Computed values

Compound; System; Functional; Remark; Standard reduction potential vs SHE [V]
the aqueous half-reaction [VO2F2]⁻ + H2O + H⁺ + e⁻ ⇌ [VOF2(OH)(H2O)]⁻; -; ωB97M-V/C-PCM//B3LYP-D4 with no outer waters; the same calculation in ωB97M-V/SMD missed its lab check; 0.60
aqueous half-reaction [Cu(C3H10N2)(H2O)3]²⁺ + e⁻ ⇌ [Cu(C3H10N2)(H2O)]⁺ + 2 H2O; ligand, in any protonation state: 1,3-diaminopropane; LC-ωPBE-D3(BJ)/SMD//B3LYP-D4 with no outer waters and a literature proton hydration energy; "the same calculation in ωB97M-V/SMD missed its lab check; the method's mean absolute error on like measurements is 0.44 V; a structure keeps a stray imaginary mode"; 0.37
aqueous half-reaction [MoO3Cl2(H2O)]²⁻ + H⁺ + e⁻ ⇌ [MoO2Cl2(OH)]²⁻ + H2O; -; r²SCAN-D4/SMD//B3LYP-D4 with no outer waters; "the same calculation in ωB97M-V/SMD missed its lab check; the method's mean absolute error on like measurements is 0.26 V"; -0.24
aqueous half-reaction [Cu(HS)(H2O)4]⁺ + e⁻ ⇌ [Cu(HS)(H2O)] + 3 H2O; ligand, in any protonation state: sulfide; ωB97M-V/SMD//B3LYP-D4 with 12 explicit outer waters; the method's mean absolute error on like measurements is 0.19 V; 0.39